compound, space group, case, theory, result, measured
ceria (CeO2), -, +1.5% isotropic strain within the (001) plane, r²SCAN, density 6.971 g/cm³; mean distance to the nearest neighbour 2.370 Å; shortest distance from Ce to its first shell of neighbours 2.370 Å; longest distance from Ce to its first shell of neighbours 2.370 Å; strain normal to the (001) plane -0.847 %, unstrained CeO2 (Fm-3m): density = 7.13 g/cm³ (298 K)
epsilon-TiH2, "I4/mmm, No. 139", -, PBEsol, density 3.968 g/cm³; mean distance to the nearest neighbour 1.895 Å; lattice constant a 3.177 Å; lattice constant c 4.135 Å; mean distance from the Ti site to its 8 nearest neighbours 1.895 Å, "density = 3.779 g/cm³ (tetragonal, 79 K), a = 4.44 Å (ε, face-centred tetragonal, face-centred tetragonal cell, cathodically formed hydride layer)"